First-principles data

crystal & space group & method & remark & highest zone-center phonon [cm⁻¹] \\
\hline
Ba3 Ni2 O12 Sb2 Sr1 & P$\bar{4}$m2 & CHGNet 0.3.0 (machine-learned potential) & without LO-TO splitting & 545 \\
C2 N5 Nb6 Zr1 & Imm2 & SevenNet-0 (machine-learned potential) & without LO-TO splitting & 552 \\
MgPbZn2Se2S2 & Cm & DFT-PBEsol & without LO-TO splitting & 328 \\
Co2 In1 Mg1 & P4/mmm & MACE-MPA-0 (machine-learned potential) & without LO-TO splitting & 287 \\